Calculated properties

| Compound | System | Method | Remark | Result |
|---|---|---|---|---|
| reaction AlH(CH3)2I* + Cu* → Al(CH3)2I* + CuH* on Al/Cu-terminated θ-CuAl2(101) | - | rev-vdW-DF2 | this method puts whole depositions too far uphill; a bond is so stretched that an adsorbate may be little more than its pieces; an adsorbate has partly split | reaction energy (each species adsorbed separately) 0.15 eV |
| phosphosilicate glass with one P to eight Si (modelled as Si32P4O74) | reaction Si-O + H2S → Si-SH + H-O of one molecule with one Si-O bond, at one 1.63 Å bond picked for a low transition state, with the attacked Si bonded to 4 O, and the leaving O to 2 Si at an angle of 127° to the bond | r2SCAN on r2SCAN+rVV10 geometries | the same calculation in r2SCAN+rVV10 missed its lab check on reaction energies; the glass is a bond-switching model | reaction energy (from the free gas and the empty glass, negative if favourable) 0.82 eV |
| otherwise clean Ge(001)-2×1 with its in-plane lattice constant strained by +1.5% | reaction SiH2Cl* → SiH2* + Cl* (decomposition of an adsorbed fragment; the group's Cl moves to a surface Ge atom that is three or more bonds from its site, and its Si atom bonds to a surface Ge atom that is two bonds from its site) at the two atoms of one dimer (Ge-SiH2Cl and Ge-Cl), periodic surface cell, 2.64 nm² | HSE06-D3(BJ)//r2SCAN+rVV10 | not checked against measurements | reaction energy (to the product, at the best site found) 0.07 eV |
| elementary step SiCl3F* → SiCl2F* + Cl* at the Si/Ti-terminated (0001) surface of Ti5Si3 | - | RPBE//rev-vdW-DF2 | not checked against measurements; the program warned about an electronic state | reaction energy (each species adsorbed separately) -1.88 eV |
| reaction Al(acac)Cl* → AlCl* + acac* on Al/Cu-terminated η2-CuAl(001) (axes b < c < a) | acac: acetylacetonate | r2SCAN+rVV10//rev-vdW-DF2 | this method puts whole depositions too far uphill | reaction energy (each species adsorbed separately) 1.38 eV |
| cyclo[CH2CH2CH2CHCH2CH2CHCH]* → cod* + H* on Rh(100) | cod: 1,5-cyclooctadiene | RPBE//rev-vdW-DF2 | not checked against measurements | reaction energy (each species adsorbed separately) -0.26 eV |
| the reaction cyclo[C(CH)CCCHCH]* → CHCCHCHCC* on Al-terminated D023-ZrAl3(110) | - | optB88-vdW//rev-vdW-DF2 | not checked against measurements | reaction energy (each species adsorbed separately) 0.69 eV |
| the reaction Hhfac* → hfac* + H* on Ir(100) | Hhfac: hexafluoroacetylacetone (enol), hfac: hexafluoroacetylacetonate | optB88-vdW//rev-vdW-DF2 | not checked against measurements | reaction energy (each species adsorbed separately) -0.13 eV |